Calculated properties

TaPaK2O6 [P4mm, No. 99] was studied in r²SCAN, where its electrons per atom (filled shells, Ta 5d) equals 2.4, its band centre from the valence band top (filled shells, Ta 5d) equals -3.22 eV, its electrons per atom (filled shells, O 2p) equals 4.8 and its band centre from the valence band top (filled shells, O 2p) equals -1.96 eV. Within r²SCAN+rVV10, Cs2Mg2InCl7 [I4/mmm] is found to have an electrons per atom (filled shells, Cs 5p) of 6.0, a band centre from the valence band top (filled shells, Cs 5p) of -6.75 eV, an electrons per atom (filled shells, In 5s) of 2.0, a band centre from the valence band top (filled shells, In 5s) of -1.43 eV, an electrons per atom (filled shells, In 5p) of 0.7 and an electrons per atom (filled shells, Cl 3p) of 5.7.